{"compound": "interstitial N near the interface of amorphous Al2O3 on amorphous InGaZnO4", "system": "1.1 Å into the amorphous InGaZnO4 from interface 1, bonded to 1 Ga + 2 O at charge +3, bonded to 1 Al + 1 Ga + 1 O + 1 Zn at charge -1", "method": "TASK", "remark": "one site in one model; a metastable level in HSE06; the same calculation in HSE06 missed its lab check", "(+2/+1) charge transition level above the a-InGaZnO₄ VBM [eV]": 1.09}